Computed values

crystal; space group; system; theory; surface energy per unit area [J/m²]
CaMg4Pd2; P4_2/mnm, No. 136; (001) surface, film thickness 8.8 Å; r2SCAN+rVV10; 1.09